Simulation summary

r2SCAN gives the (01-14) surface of Ta8MoGa2Sn [P-3m1] a work function Φ of 4.51 eV.
r2SCAN gives a (0001) slab of PtGa [P6/mmm, No. 191] (same orientation, cut at a different position) a work function Φ of 4.60 eV.
r2SCAN predicts that a (112) slab of Sc₄MgAg₃ [Pmmm, No. 47] has a work function Φ of 3.75 eV.
r2SCAN predicts that a (210) slab of Pd₂Ga [Pnma, No. 62] has a work function Φ of 4.70 eV.